Simulation summary

When the (110) face of Li2SiO3 (lithium metasilicate) (Cmc21) (13.7 Å slab) is calculated with PBE+D3(BJ), the conduction band minimum below the vacuum level is 2.34 eV.
We ran HSE06@PBE on the (111) face of SrH2 (strontium hydride) (Fm-3m) (13.5 Å slab) and found that its conduction band minimum below the vacuum level is 2.34 eV.
Experimentally, ZrO2 (phase not stated) has an electron affinity of 2.07 eV. We ran PBE on the polar orthorhombic zirconia(100) surface (10.6 Å slab) and found that its conduction band minimum below the vacuum level is 3.31 eV.
When the CuPt-ordered In0.5Ga0.5Sb(11-20) surface (9.1 Å slab) is calculated with HSE06, the conduction band minimum below the vacuum level is 3.74 eV.